Computed values

With DFT-HSE06, we obtain for the InGaAsP(01-18) surface (No. 160) (terminated by GaAs over InP, from the bulk band edges) an E_vac − E_CBM of 4.40 eV. With DFT-r2SCAN, we obtain for N on O's site next to Si on Zr's site in monoclinic ZrO2 (P21/c) (remark: N_O–Si_Zr(+4) has rearranged away from the named sites) a transition level (+4/+3) above E_v of 0.51 eV. Calculations on Si on In's site next to interstitial O in bixbyite In2O3 (Ia-3) with DFT-HSE06 yield a metastable acceptor ionization energy (0/−1) of 1.84 eV and a metastable acceptor level (0/−1) below E_c of 0.76 eV. Calculations on the ZrNiGa2(110) surface (No. 107) (terminated by a half layer of Ni2Ga4 over Zr) with DFT-r2SCAN yield a Ni surface-atom displacement along the outward normal, referenced to the slab center of -0.42 Å. With r2SCAN with HSE06 band edges, we obtain for the N self-interstitial (N_i) in lithium aluminum nitride (No. 206) a photoluminescence linewidth at 300 K for recombination of a conduction-band electron with the defect in charge state 0 of 0.61 eV. Calculations on HgAlCl4 (No. 2) with r2SCAN+rVV10 yield an Al–Cl nearest-neighbor distance of 2.13 Å and a Hg–Cl nearest-neighbor distance of 2.54 Å. With r2SCAN with HSE06 band edges, we obtain for the Au vacancy (V_Au) in BaAu2O4 (No. 88) (in equilibrium with the competing phases the host would decompose into) a defect formation energy at mid-gap of 4.03 eV. With r2SCAN with HSE06 band edges, we obtain for As-site Si (Si_As) in lithium hexafluoroarsenate (No. 148) (remark: further charges may be stable) a photoluminescence linewidth at 300 K for recombination of a conduction-band electron with the defect in charge state 0 of 1.08 eV. With DFT-HSE06, we obtain for the PbSnTe2(01-18) surface (No. 160) (terminated by Te over Pb, from the bulk band edges) an E_vac − E_VBM of 4.55 eV. With DFT-HSE06, we obtain for Se-site Br (Br_Se) in Te2Se (No. 186) a donor level (+1/0) above E_v of 0.80 eV and a donor ionization energy (+1/0) of 0.00 eV. Calculations on the CuMg2GaS4(001) surface (No. 121) (terminated by a half layer of CuGa over 2 S, from the bulk band edges) with DFT-r2SCAN yield an E_vac − E_VBM of 5.63 eV. With DFT-HSE06, we obtain for O-site Cl (Cl_O) in PdSe2O5 (No. 15) (8f site, fractional coordinates 0.13, 0.23, 0.13) a donor level (+1/0) above E_v of 2.02 eV, a donor ionization energy (+1/0) of 0.83 eV, an acceptor ionization energy (0/−1) of 2.29 eV and an acceptor level (0/−1) below E_c of 0.57 eV. Calculations on an electron trapped by its own lattice distortion in Ba3As14 (No. 14) with r2SCAN+rVV10 (remark: no self-trapped carrier was found) yield a self-trapping energy of 0.00 eV. With r2SCAN with HSE06 band edges, we obtain for the Bi self-interstitial (Bi_i) in CaBi2O4 (No. 12) (remark: further charges may be stable) a 0–0 transition energy for hole capture starting from charge state -1 of 2.27 eV, a relaxation energy E_rel (hole capture, initial charge -1) of 0.58 eV, an average vibrational quantum for hole capture by a center of charge -1 of 43 meV, a lower bound on the HR factor for hole capture at charge -1 of 13.6, a classical barrier height E_b for nonradiative h⁺ capture at q = -1 of 1.23 eV and a vertical emission energy for radiative hole capture by the -1 state of 1.69 eV. With DFT-r2SCAN, we obtain for the (11-20) surface of BaSr2MgSi2O8 (P-3m1) (ending in 2 O over BaSr2MgSi2O4) an O surface-atom displacement along the outward normal, referenced to the slab center of -0.03 Å. With DFT-HSE06, we obtain for S-site Cl (Cl_S) in silver tetrathiophosphate (No. 31) (4b (0.22, 0.66, 0.57)) a transition level (+1/−1) above E_v of 1.30 eV and a transition level (+1/−1) below E_c of 0.94 eV.